Calculated properties

| Formula | Space group | Theory | Remark | ΔEf [eV/atom] |
|---|---|---|---|---|
| ScIn2AlN4 | Cmmm | WC | doubtful: it includes the strain energy of another functional's geometry | -0.8 |